With PET-MAD-S 1.6 (machine-learned potential), we obtain for orthorhombic Ag1 Au3 Pd4 Sc4 in Imm2, #44 an enthalpy of formation of -0.82 eV per atom. Calculations on RbAcSe2 in P63/mmc (on the lattice of RbAcTe2) with EV93 yield a calculated band gap of 2.73 eV. Calculations on Rb2NaP in P63/mmc (+1.5% biaxial strain in the (0001) plane) with DFT-HSE06 yield a volume of 34.7 A^3/atom. Calculations on triclinic B1 Ba1 Te3 in P1, #1 with DFT-PBEsol (remark: without LO-TO splitting) yield a top zone-centre optical mode of 711 cm⁻¹. With SOGGA11-X, we obtain for OsGe in P213 (on the lattice of OsSi) a calculated band gap of 2.56 eV. Calculations on orthorhombic ZrMo$_2$O$_8$ (+2% axial strain along [001] at fixed cross-section) with DD-RSH-CAM yield a calculated band gap of 6.51 eV. Calculations on cubic Ba1 Si2 in P4$_3$32, #212 ((001) in-plane biaxial strain of +1.2%) with DFT-PBEsol yield a lowest zone-centre optic mode frequency (negative when imaginary) of 54.10 cm⁻¹. Calculations on cubic Al1 Mg1 Pd1 Zr1 in F$\bar{4}$3m, #216 with DFT-HSE06 yield an electronic density of states near the Fermi level (within about 0.2 eV) of 0.368 states/eV per atom and a mean Fermi speed of 6.284 10⁵ m/s. With DFT-PBEsol, we obtain for Mg2Be3STe4 in R3m a volume of 24.4 A^3/atom. With DFT-PBEsol, we obtain for Nb6WPt in I4/mmm a bulk modulus of 215 GPa. Calculations on hexagonal Ni$_3$N ((10$\bar{1}$0) in-plane biaxial strain of +1.2%) with DFT-r2SCAN yield a volume of 9.7 A^3/atom. With DFT (LDA), we obtain for cubic Rh1 Ru1 Zr2 in Fm$\bar{3}$m, #225 a bulk modulus of 200 GPa.